First-principles data

Ir(111), with a quarter layer of O in fcc hollows (2×2), surface Ir atom (bonded to 9 Ir, and to Si of the adsorbate; 1.2 Å below the adsorbate-free surface's top heavy atom) beside reacted Si2Cl6 (split into Cl2Si (on Ir and O), Cl3OSi (with O from the slab, on Ir) and Cl (on Ir)), coverage 0.98 per nm² | RPBE ΔSCF on r²SCAN+rVV10 geometries (remark: its lab check passed, but had no case like this; other products may be lower) | E_B(Ir 4f7/2) (E_F = 0, calibrated to one experimental line) 60.61 eV | Ir 4f7/2 chemical shift referenced to the substrate's own Ir 4f7/2 line -0.20 eV